DFT results

## Hf4ZrSe9Te (P3m1)
PBE+D3(BJ) results
density of states within about 0.4 eV of the Fermi level: 0.136 states/eV per atom

## Hf3Si5C4Ge4 (Pm)
DFT (PBEsol) results
density of states within about 0.4 eV of the Fermi level: 0.320 states/eV per atom

## NiCo3Si8 (Cmmm)
DFT (PBEsol) results
density of states within about 0.4 eV of the Fermi level: 0.265 states/eV per atom

## Pt3VSe8 (P-3m1), +2% uniaxial deformation along [1-100], cell otherwise fixed
optB86b-vdW results
density of states within about 0.4 eV of the Fermi level: 0.394 states/eV per atom
spin polarisation near the Fermi level: 42.23 %
largest spin moment on one atom: 1.628 μB

## Pd2PtHfGe2 (P2/m)
DFT (PBE) results
density of states within about 0.4 eV of the Fermi level: 0.558 states/eV per atom

## CSi3 (Pm)
DFT (PBEsol) results
density of states within about 0.4 eV of the Fermi level: 0.193 states/eV per atom

## WHfO4 (Pc), +1.6% (010) biaxial strain, out-of-plane dimension fixed
DFT (PBE) results
density of states within about 0.4 eV of the Fermi level: 0.391 states/eV per atom
energy relative to the unstrained cell: 8.509 meV/atom
mean in-plane stress, positive in tension: 7.780 GPa

## Al2PBr (Cm)
PBE+D3(BJ) results
remark: doubtful
density of states within about 0.4 eV of the Fermi level: 0.154 states/eV per atom

## W2VNbGe4Si4 (Pmmm), [010], [100] shear strain component = +4.5%
DFT (PBE) results
density of states within about 0.4 eV of the Fermi level: 0.309 states/eV per atom
energy relative to the unstrained cell: 5.891 meV/atom
shear stress: 3.346 GPa

## Sn4Cu3Ag7Pd2 (Pm)
DFT (PBEsol) results
density of states within about 0.4 eV of the Fermi level: 0.312 states/eV per atom

## Ti5ZrN6 (C2/m)
LDA (VWN) results
density of states within about 0.4 eV of the Fermi level: 0.429 states/eV per atom

## V2LiO4 spinel, +0.75% biaxial strain parallel to (001)
DFT (r2SCAN) results
density of states within about 0.4 eV of the Fermi level: 0.342 states/eV per atom
spin polarisation near the Fermi level: 94.17 %
largest spin moment on one atom: 1.430 μB
energy relative to the unstrained cell: 0.566 meV/atom
mean in-plane stress, positive in tension: 1.567 GPa